Computed values

According to r2SCAN+rVV10, P6/mmm Li3N(10-10) on F-43m AlSb(110) has an ideal work of separation (W_sep) of 0.71 J/m2, a closest atomic contact across the interface of 1.81 angstrom and a dipole-induced potential shift at the interface of -1.45 eV.
At the r2SCAN+rVV10 with HSE06 band edges level, the tetragonal Cu2CdSnS4 (001)/orthorhombic PdS2 (001) interface shows a ΔE_v (film relative to the substrate) of -0.06 eV and a ΔE_c (film relative to the substrate) of 0.11 eV.
At the r²SCAN level, N-terminated diamond (110) covered by Pt shows an energy per unit interface area of 7.60 J/m2.
According to r²SCAN, 6H-SiC (0001) covered by Ti3Rh5 has an energy per unit interface area of 1.45 J/m2.
According to r2SCAN+rVV10, L12 ThRh3 (110) on monoclinic TiS3 (001) has a closest atomic contact across the interface of 2.26 angstrom and a dipole-induced potential shift at the interface of -0.94 eV.
At the HSE06 level, interstitial K at the SiO2/4H-SiC(0001) interface (1.74×10¹⁴ per cm²) (remark: energies inside the insulator are largely the cost of charging the slab; a lone dopant may differ; an idealized interface; this method failed its lab check) shows a site energy of the impurity at an interstitial position inside 4H-SiC, measured from the main interface site of 11.66 eV and an E_rel of the interface interstitial vs. the main interface site of 0.00 eV.
At the r2SCAN+rVV10 level, cubic BaSe (100) on tetragonal TeO2 (101) shows an ideal work of separation (W_sep) of 0.66 J/m2, a closest atomic contact across the interface of 2.69 angstrom and a dipole-induced potential shift at the interface of -0.60 eV.
At the r²SCAN level, the crystalline VC/amorphous Al2O3 interface, with 4.5 O/nm² at the interface (remark: a learned potential made the glass; this method failed its lab check) shows an EWF of 3.982 eV.
According to r2SCAN+rVV10 with HSE06 band edges, the HfS2/MgAl2S4 vdW heterojunction (remark: this method failed a lab check: barrier for holes) has a ΔE_v (bottom layer relative to the top layer) of 0.939 eV.
At the r2SCAN with HSE06 band edges level, the largely disordered Cd3Al/amorphous Al2O3 interface, with 4.5 O/nm² at the interface (remark: a learned potential made the glass; doubtful) shows a hole Schottky barrier of 3.758 eV.
At the r2SCAN+rVV10 with HSE06 band edges level, monolayer GaS on Ir(100) (remark: the sheet didn't stay whole; this method failed a lab check: a barrier's change between two contacts, against spectra) shows an electron Schottky barrier of 1.171 eV and a hole Schottky barrier of 2.103 eV.
At the r2SCAN with HSE06 band edges level, the largely disordered AlY/amorphous ZrO2 interface, with 2 O/nm² at the interface (remark: a learned potential made the glass; doubtful) shows a hole Schottky barrier of 4.402 eV.
At the r2SCAN+rVV10 level, tetragonal MnGa (001) on orthorhombic Y3Ge5 (001) shows an ideal work of separation (W_sep) of 3.35 J/m2 and a closest atomic contact across the interface of 2.53 angstrom.
At the r2SCAN+rVV10 level, α-V2C (010) on hexagonal AlN (10-10) (remark: this method failed a lab check: work of separation) shows an ideal work of separation (W_sep) of 3.52 J/m2.
According to HSE06 + spin-orbit coupling, the junction between GaAs0.5P0.5 and GaAs0.25P0.75 on a (001) GaP substrate has a ΔE_c (second layer relative to the first layer) of -0.006 eV, a ΔE_v (first layer relative to the second layer) of 0.177 eV, a calculated energy gap of the first layer of 1.816 eV and a calculated energy gap of the second layer of 1.987 eV.
At the r²SCAN level, GaP (100) covered by Lu shows an energy per unit interface area of -3.12 J/m2.
At the r2SCAN+rVV10 level, Fm-3m Th(111) on P63/mmc Ho(0001) shows an ideal work of separation (W_sep) of 2.48 J/m2, a closest atomic contact across the interface of 3.53 angstrom and a contact potential across the interface of 0.22 eV.
At the r2SCAN+rVV10 level, tetragonal FePt (101) on triclinic CaGe2O5 (010) shows a closest atomic contact across the interface of 1.92 angstrom and a dipole-induced potential shift at the interface of -0.24 eV.
At the r2SCAN+rVV10 level, P-3m1 ZrTe2(0001) on Pbam PbZrO3(011) (remark: this method failed a lab check: work of separation) shows an ideal work of separation (W_sep) of 0.27 J/m2.
At the HSE06 level, the B-on-Ge or B-on-Si substitutional defect at the interface of SiO2 on (001) Si0.75Ge0.25 (1.66×10¹⁴ per cm²) (remark: energies inside the insulator are largely the cost of charging the slab; an idealized interface; this method failed its lab check) shows an energy change on moving the impurity from the main interface site to the Si site in the bulk of Si0.75Ge0.25 of 0.40 eV and an E_rel (Si site, Si0.75Ge0.25 atomic layer 2, main interface site = 0) of 0.00 eV.
According to r2SCAN with HSE06 band edges, ZnO (10-10) covered by TiIr3 (remark: this method failed its lab check) has an electron Schottky barrier of -0.25 eV and a hole Schottky barrier of 2.75 eV.
At the r²SCAN level, the amorphous La0.9Sc0.1O1.5–GaN interface (remark: a learned potential made the glass) shows a dielectric film density of 5.785 g/cm3 and an electronic contribution to the insulator's dielectric constant of 4.140.
According to r2SCAN+rVV10 with HSE06 band edges, hexagonal TaB2 (0001) on top of monoclinic AlGa3N4 (010) [wurtzite (11-20)] (remark: this method failed a lab check: a barrier's change between two metals on one substrate) has an electron Schottky barrier of 0.89 eV and a hole Schottky barrier of 2.84 eV.
At the r2SCAN+rVV10 level, Ru (0001) in contact with YF3 (111) (remark: this method failed a lab check: a work of adhesion's change between two substrates) shows a separation work of 0.78 J/m2, a work of adhesion (limited to the metal's work of cohesion) of 0.78 J/m2 and a contact angle (CA) of 140 deg.
At the r2SCAN+rVV10 level, monolayer phosphorene on NiTe2 shows a W_ad (unrelaxed) of 0.349 J/m2, an interlayer distance of 3.394 angstrom, a work function Φ of the contact of 4.655 eV and a VL shift on addition of the two-dimensional layer of 0.050 eV.
At the r2SCAN+rVV10 level, tetragonal Sn (110) on rhombohedral ScAlCO (01-12) (remark: this method failed a lab check: work of separation) shows an ideal work of separation (W_sep) of 1.34 J/m2.
At the r2SCAN+rVV10 level, R-3m Ba2NF(10-14) on I-4 Cu2ZnSnSe4(001) shows an ideal work of separation (W_sep) of 1.63 J/m2, a closest atomic contact across the interface of 1.93 angstrom and a dipole-induced potential shift at the interface of -3.42 eV.
According to r2SCAN+rVV10 with HSE06 band edges, the monoclinic ScTaO4 (010)/rhombohedral Bi2Se3 (0001) interface has a ΔE_v (film relative to the substrate) of -2.37 eV.
According to r2SCAN+rVV10, rhombohedral MgPdF6 (01-12) on monoclinic ScTaO4 (010) has an ideal work of separation (W_sep) of 0.86 J/m2, a closest atomic contact across the interface of 2.11 angstrom and a dipole-induced potential shift at the interface of 1.48 eV.
According to r²SCAN, AlN (000-1) covered by VNi2 has an energy per unit interface area of 2.62 J/m2.
According to r²SCAN, diamond (110) covered by ErS has an energy per unit interface area of 3.90 J/m2.
According to r2SCAN+rVV10 with HSE06 band edges, R-3m SrSn2As2(0001) on P21 Te2O5(001) (remark: this method failed a lab check: a barrier's change between two metals on one substrate) has an electron Schottky barrier of 0.25 eV and a hole Schottky barrier of 3.08 eV.